Formula  Symmetry  Theory  Bulk modulus [GPa]
CoIrS4  P21/c, monoclinic  DFT-r2SCAN  137
V4W3Mo  Pmmm  DFT-r2SCAN  253